- H-Si(100) (2×1, singly terminated dimer atoms) relative to a-SiO₂ at a surface OH coverage of 4.1 nm⁻², initial uptake of methylsilane with no inhibitor, precursor at 10 Pa: transition-state theory on r2SCAN+rVV10 (no better than guessing on published processes) (remark: this method missed its lab check on sticking probabilities; first steps on ideal surfaces, not a film's selectivity; one patch of a glass that a learned potential made; the slab has a lower form; this approach missed its lab check on selectivity) log10 of the uptake rate on H-terminated Si over that on SiO2 (400 °C) -6.6, log10 of the uptake rate on H-terminated Si over that on SiO2 (500 °C) -5.5, log10 of the uptake rate on H-terminated Si over that on SiO2 (600 °C) -5.2